## wurtzite ZnTe, Ga-on-Zn substitution, biaxial ε$_∥$ = +1% on (0001), 25% Ga
PBE results
cell length a: 4.403 angstrom
cell parameter along the c axis: 7.322 angstrom
doped-site bond distance d$_{avg}$, averaged over the 4 nearest neighbours: 2.791 angstrom
relative change in mean atomic volume: 2.995 %

## TiSi$_3$O$_8$ [P3m1]
r2SCAN results
theoretical energy band gap: 4.7 eV

## ScAl$_2$P$_3$(11$\bar{2}$0) surface [P$\bar{6}$m2], 7.2 Å thick
PBEsol results
E$_{vac}$ − E$_F$: 4.9 eV

## Mg4ZnO5 [I4/m], (110) surface, 4.7 Å film
rigid-ion Morse (force field) results
specific surface energy: 1.7 J m⁻²

## PbBr$_2$ [Pnma], isolated sheet, 1 layer thick
HSE06@PBE results
ionization potential (IP): 7.6 eV

## ordered SrTe$_{0.75}$S$_{0.25}$ [Pm$\bar{3}$m]
PW91 results
theoretical largest eigenvalue gap in the neighborhood of the Fermi level: 1.850 eV
theoretical highest occupied to lowest unoccupied eigenvalue gap: 1.850 eV

## rhombohedral Sb [R-3m], Sn substituting for Sb, under +1.5% of biaxial strain in the (0001) plane, 1 in 32
PBEsol results
ΔE$_{sub}$: 0.0 eV

## AlSb(110) surface [F$\bar{4}$3m], 17.6 Å thick
PET-OMAD-S (machine-learned potential) results
specific surface energy: 0.6 J m⁻²